Computed values

## ordered Hf0.5Ti0.5Si2O6 in C2
HSE06 results
calculated direct gap Eg^dir: 5.35 eV
calculated band-gap energy (incl. SOC): 5.31 eV
density: 4.00 g/cm^3
formation energy ΔEcp relative to the most competing phases: 46 meV/atom

## Ga3 Sc5 (001) in I4/mcm
r2SCAN+rVV10 results
surface energy: 1.52 J/m2

## ordered CuInSe1.5S0.5 in C2
r2SCAN+rVV10 results
formation energy per atom: -0.56 eV per atom

## Ba4 Bi3 (100) in I-43d
r²SCAN results
surface energy: 0.39 J/m2

## Cu2 Mo1 O5 in C2/m
r²SCAN results
density: 4.72 g/cm^3
formation energy ΔEcp relative to the most competing phases: 31 meV/atom
cohesive energy (E_coh): 4.85 eV per atom

## Mo6 O24 Zn7 in P-1
r2SCANh results
largest site-resolved magnetic moment: 0.41 μB
saturation magnetisation μ_0M_s: 0.00 T
energetic preference for ferromagnetism over the lowest-lying alternative ordering: -11 meV per magnetic atom

## ordered Ba0.5Ca0.5S in P4/mmm
r²SCAN results
shear modulus of elasticity: 31 GPa
tensile modulus: 77 GPa

## F10 O2 Sn3 Sr1 in C2/m
r2SCAN+rVV10 results
calculated direct gap Eg^dir: 4.23 eV

## As2 Ge1 Ni7 in Pnma
r²SCAN results
density: 8.59 g/cm^3
formation energy ΔEcp relative to the most competing phases: 121 meV/atom
cohesive energy (E_coh): 4.35 eV per atom
DOS(EF): 0.50 per eV per atom

## Fe1 Mn3 (102) in Pmmm
r²SCAN results
surface energy: 1.87 J/m2

## As1 In31 N32 in Pm-3m
r²SCAN results
total magnetic moment per atom: 0.00 μB per atom

## U2Pt2Sn in P42/mnm
r²SCAN results
surface energy of the most stable facet and termination: 1.14 J/m2
electron work function for the energetically most favorable surface orientation and termination: 3.59 eV